[LDA] LiNbS3 in No. 161, (11-20) surface plane, 12.6-Å-thick slab (remark: doubtful: it includes the strain energy of another functional's geometry): specific surface energy = 0.6 J m-2
[PBEsol] GeSi5W3 in No. 44, (010) surface plane, 19.5-Å-thick slab (remark: doubtful: it includes the strain energy of another functional's geometry): specific surface energy = 3.0 J m-2
[PBEsol] CGeSn2 in No. 160, (11-20) surface plane, 5.8-Å-thick slab: specific surface energy = 0.4 J m-2
[r2SCAN] Al5Ni2 in No. 12, (100) surface plane, 13.3-Å-thick slab (remark: doubtful: it includes the strain energy of another functional's geometry): specific surface energy = 1.2 J m-2
[PBEsol] Cu5Pt in No. 164, (10-10) surface plane, 4.5-Å-thick slab: specific surface energy = 1.9 J m-2
[r2SCAN] C2HfTa in No. 166, (11-20) surface plane, 6.4-Å-thick slab (remark: doubtful: it includes the strain energy of another functional's geometry): specific surface energy = 3.7 J m-2
[r2SCAN] titanium orthosilicate (TiSiO4) in No. 31, (010) surface plane, 9.0-Å-thick slab (remark: doubtful: it includes the strain energy of another functional's geometry): specific surface energy = 0.9 J m-2
[PBE] GeNiPd in No. 31, (100) surface plane, 7.8-Å-thick slab (remark: doubtful: it includes the strain energy of another functional's geometry): specific surface energy = 1.2 J m-2
[PBE+D3(BJ)] Al2PAs in R3m, (11-20) surface, 3.9 Å film (remark: doubtful: it includes the strain energy of another functional's geometry): specific surface energy = 0.9 J m-2
[SevenNet-0 (machine-learned potential)] diiron boride (Fe2B) in No. 140, (101) surface plane, 4.8-Å-thick slab: specific surface energy = 3.1 J m-2
[MACE-MPA-0 (machine-learned potential)] Fe3Ni2 in R-3m, (0001) surface, 8.2 Å film: specific surface energy = 2.6 J m-2
[LDA] hcp Y in P63/mmc, (10-10) surface, 9.3 Å film (remark: doubtful: it includes the strain energy of another functional's geometry): specific surface energy = 1.1 J m-2
[PBE] Ir3V in No. 221, (111) surface plane, 6.6-Å-thick slab (remark: doubtful: it includes the strain energy of another functional's geometry): specific surface energy = 2.8 J m-2
[PET-MAD-S 1.6 (machine-learned potential)] CuSbS2 in Pmn21, (100) surface, 5.8 Å film: specific surface energy = 0.4 J m-2
[PET-OMat-S (machine-learned potential)] AuPb4Rh in No. 97, (100) surface plane, 10.4-Å-thick slab: specific surface energy = 0.3 J m-2
[r2SCAN] epsilon-hafnium dihydride, (100) surface plane, 8.7-Å-thick slab (remark: doubtful: it includes the strain energy of another functional's geometry): specific surface energy = 2.1 J m-2
[PBE] Sb4Se3Te3 in No. 12, (010) surface plane, 4.2-Å-thick slab: specific surface energy = 0.1 J m-2
[PBE] Ba2TiO4 in I4/mmm, (001) surface, 13.5 Å film: specific surface energy = 0.3 J m-2
[PBE] Pd3Pt2 in No. 71, (110) surface plane, 9.1-Å-thick slab: specific surface energy = 1.4 J m-2
[CHGNet 0.3.0 (machine-learned potential)] thallium gallium telluride (TlGaTe2) in No. 140, (101) surface plane, 7.9-Å-thick slab: specific surface energy = 0.1 J m-2
[PBE] MgO4Zn3 in No. 38, (010) surface plane, 11.9-Å-thick slab: specific surface energy = 2.5 J m-2
[MACE-MPA-0 (machine-learned potential)] TiTaSiGe in Pmmn, (100) surface, 5.4 Å film: specific surface energy = 1.9 J m-2
[PET-OMAD-S (machine-learned potential)] Pb2SSe in P4mm, (110) surface, 12.3 Å film: specific surface energy = 0.2 J m-2
[r²SCAN+D4] MgCd2Zn3O6 in P31m, (10-10) surface, 15.3 Å film (remark: doubtful: it includes the strain energy of another functional's geometry): specific surface energy = 1.1 J m-2
[r2SCAN] titanium digermanide (TiGe2) in No. 71, (010) surface plane, 8.8-Å-thick slab (remark: doubtful: it includes the strain energy of another functional's geometry): specific surface energy = 1.4 J m-2
[PBEsol+D3(BJ)] AsGa3Sb2 in No. 119, (100) surface plane, 8.5-Å-thick slab (remark: doubtful: it includes the strain energy of another functional's geometry): specific surface energy = 0.9 J m-2
[MACE-MPA-0 (machine-learned potential)] LuY in No. 166, (10-10) surface plane, 5.0-Å-thick slab: specific surface energy = 0.9 J m-2
[PET-OMat-S (machine-learned potential)] TiNbRu2 in P4/mmm, (110) surface, 4.3 Å film: specific surface energy = 2.2 J m-2
[PBE] AlBAs2 in R3m, (11-20) surface, 12.8 Å film (remark: doubtful: it includes the strain energy of another functional's geometry): specific surface energy = 0.4 J m-2
[MACE-MPA-0 (machine-learned potential)] lithium bismuthate (LiBiO3) in No. 167, (11-20) surface plane, 5.4-Å-thick slab: specific surface energy = 0.8 J m-2
[PBE] La2Sn in No. 194, (10-10) surface plane, 14.7-Å-thick slab: specific surface energy = 0.8 J m-2
[PBE] D022 VAl3 in I4/mmm, (100) surface, 9.4 Å film: specific surface energy = 1.9 J m-2